Compound; Symmetry; Theory; Volume [Å^3/atom]
hexagonal manganese aluminum boride MnAlB4; P6/mmm; DFT (r2SCAN); 8
trigonal Zr2As2Te; P-3m1; r2SCAN+rVV10; 23